1. clean (0001) surface of ruthenium, reaction MoCl5 → MoCl4* + Cl* at a full inhibitor layer of (dimethylamino)trimethylsilane (bound by SiMe3(NMe2) → SiC5H14N* + ½ H2; 1.9 per nm²), less one molecule per cell,, supercell area of 1.57 nm²: rev-vdW-DF2//r2SCAN+rVV10 (remark: not checked against measurements; its electronic state is in doubt; other bonds change too) adsorbed-product state energy with respect to the isolated reactants -5.57 eV
2. clean (-111) face of HfO<sub>2</sub> in the monoclinic phase, C atom (in C3H9Si; bonded to 3 H and Si; one of 3 alike) of the adsorbed product of the step SiMe3Cl → SiMe3* + Cl*, coverage = 0.76/nm2: r2SCAN on r2SCAN+rVV10 geometries (remark: the product may have lower forms) initial-state Bader charge of C (no core hole) -0.78 e, QTAIM charge of C in the presence of the core hole, including the hole's charge -1.44 e, ΔN<sub>Bader</sub> of the adsorbate (core-hole state minus ground state, overestimates charge transfer) 0.12, spread of initial-state C 1s binding-energy shifts over like sites (maximum minus minimum) 0.35 eV
3. the gas-phase dissociation Nb(O)H3⁺ (rearranged) → Nb(O)H2 + H⁺: ωB97M-V//ωB97X-D3(BJ) (remark: not checked against measurements) dissociation energy at 0 K 8.03 eV
4. SiF4 adsorbed on bare CoSi2(111), ending in a Si-Co-Si trilayer, coverage 0.91 per nm², intact: r2SCAN+rVV10 (remark: at best metastable, as a reacted form is lower in r2SCAN+rVV10) surface deformation energy 0.00 eV, adsorbate preparation energy 0.00 eV, interaction energy of the deformed adsorbate and surface -0.25 eV, nonlocal dispersion component of E<sub>ads</sub> -0.17 eV, zero-point energy change upon adsorption (ΔZPE) 0.01 eV, maximum harmonic frequency of the adsorbate 1021 cm^-1
5. amorphous InGaZnO4 of low density (5.53 g/cm³), O atom (of a hydroxyl; neighbours Zn at 1.94 Å (which has 4 O), Zn at 2.12 Å (4 O), In at 2.32 Å (5 O); H at 0.995 Å; 0.99 Å from the defect) at interstitial H (charge -1; as a hydroxyl; nearest metals Zn at 2.3 Å, Zn at 2.4 Å, Ga at 3.0 Å, In at 3.0 Å and Zn at 3.0 Å): LAK on r2SCAN geometries (remark: such values missed their lab check; a learned potential made the glass; metals trap two of the electrons, and in HSE06 such forms are almost never as stable as charge +1; includes a lasting rearrangement of the glass; the sign means little, as η is near 1) ¹⁷O quadrupolar coupling constant C_Q -4.93 MHz, η<sub>Q</sub> 0.80
6. clean Si(001)-2×1 with a single Ga atom at the nearest non-bonded equivalent surface site, reaction PH3(g) → PH2* + H* (dissociative adsorption) at the two atoms of one dimer (bare Si and bare Si), surface supercell of 2.36 nm²: r2SCAN+rVV10 (remark: not checked against measurements; the adsorbed state is at another site) reactant adsorption energy (negative if bound) -1.30 eV
7. dissociative electron ionisation of an isolated ZrCl<sub>3</sub>Br molecule into ZrCl<sub>2</sub>Br⁺, atomic chlorine and 2 outgoing electrons: ωB97M-V//ωB97X-D3(BJ) (remark: not checked against measurements) 0 K thermochemical threshold energy 12.68 eV
8. Au<sub>2</sub>TiAl [Fm-3m], structure optimized with r2SCAN: HSE06 (remark: the lattice has imaginary phonons at 295 K in one or more functionals) G/A (ballistic) across (001) 0.527 ×10¹⁵ S/m², G/A (ballistic) across (110) 0.547 ×10¹⁵ S/m², G/A (ballistic) across (111) 0.589 ×10¹⁵ S/m²